DFT results

Task: estimate the HSE06 (partly with r²SCAN force constants) + T-matrix and Boltzmann transport result for a Mn_Si center in 3C-silicon carbide (F-43m, no. 216) (neutral, 3 unpaired electrons) (remark: the same calculation in r2SCAN missed its lab check; leaves out scattering by the defect's spin or reorientation; rough, as its electronic state depends on the k-points; rough, as a distortion around the defect is nearly unstable).
Answer: lattice thermal conductivity at 300 K (1e17 defects/cm³) 498 W/(m K), lattice thermal conductivity at 300 K (1e18 defects/cm³) 419 W/(m K), lattice thermal conductivity at 300 K (1e19 defects/cm³) 256 W/(m K), lattice thermal conductivity at 300 K (1e20 defects/cm³) 85.1 W/(m K) and lattice thermal conductivity at 300 K (1e21 defects/cm³) 15.2 W/(m K)

Task: estimate the r²SCAN + T-matrix and Boltzmann transport result for a Zn_i center in GaN (gallium(III) nitride) (neutral, averaged over directions) (remark: this method missed its lab check).
Answer: lattice thermal conductivity at 300 K (1e17 defects/cm³) 240 W/(m K), lattice thermal conductivity at 300 K (1e18 defects/cm³) 234 W/(m K), lattice thermal conductivity at 300 K (1e19 defects/cm³) 194 W/(m K), lattice thermal conductivity at 300 K (1e20 defects/cm³) 99.8 W/(m K) and lattice thermal conductivity at 300 K (1e21 defects/cm³) 37.4 W/(m K)

Q: What does r²SCAN + T-matrix and Boltzmann transport give for a Cu_i center in α-gallia (charge +1, no free-carrier scattering, 1e20 defects/cm³, averaged over directions) (remark: this method missed its lab check on dopants that give free carriers; the defect's scattering is probably a little low; rough, as an atom is too loosely held to be harmonic)?
A: The lattice thermal conductivity at 300 K (with only the defect's force-constant change, as if it had no mass) is 12.7 W/(m K).

Q: What does PBEsol (partly with r²SCAN force constants) + T-matrix and Boltzmann transport give for interstitial F in α-Al2O3 (R-3c) (charge +1, no free-carrier scattering, 1e20 defects/cm³, averaged over directions) (remark: the same calculation in r2SCAN missed its lab check on dopants that give free carriers; the defect's scattering is probably a little low; may not be converged in the phonon mesh)?
A: The lattice thermal conductivity at 300 K (free paths limited by boundaries to 20 nm) is 10.6 W/(m K), the lattice thermal conductivity at 300 K (free paths limited by boundaries to 100 nm) is 16.3 W/(m K) and the lattice thermal conductivity at 300 K (free paths limited by boundaries to 1000 nm) is 23.3 W/(m K).

Task: estimate the PBEsol (partly with r²SCAN force constants) + T-matrix and Boltzmann transport result for Co on Al's site in wurtzite AlN (P63mc) (charge +1, 5 unpaired electrons, no free-carrier scattering, 1e20 defects/cm³, averaged over directions) (remark: the same calculation in r2SCAN missed its lab check on dopants that give free carriers; leaves out scattering by the defect's spin or reorientation).
Answer: lattice thermal conductivity at 300 K (with only the defect's mass change) 200 W/(m K)

Task: estimate the r²SCAN + T-matrix and Boltzmann transport result for Pt on Zn's site in wurtzite ZnO (P63mc) (neutral, 2 unpaired electrons, Pt relaxed off the site, 1e20 defects/cm³, averaged over directions) (remark: this method missed its lab check; leaves out scattering by the defect's spin or reorientation; rough, as an atom is too loosely held to be harmonic).
Answer: lattice thermal conductivity at 300 K (with only the defect's mass change) 30.7 W/(m K) and lattice thermal conductivity at 300 K (with only the defect's force-constant change) 26.4 W/(m K)

Task: estimate the PBEsol (partly with r²SCAN force constants) + T-matrix and Boltzmann transport result for a Pb_Ga center in ZnInGaO4 (indium gallium zinc oxide) (R3m, no. 160) (ordered model, charge +1, no free-carrier scattering, 1e20 defects/cm³, averaged over directions) (remark: the same calculation in r2SCAN missed its lab check on dopants that give free carriers; the defect's scattering is probably a little low; the real, disordered material conducts heat much less well).
Answer: lattice thermal conductivity at 300 K (free paths limited by boundaries to 20 nm) 4.58 W/(m K), lattice thermal conductivity at 300 K (free paths limited by boundaries to 100 nm) 7.39 W/(m K) and lattice thermal conductivity at 300 K (free paths limited by boundaries to 1000 nm) 11.9 W/(m K)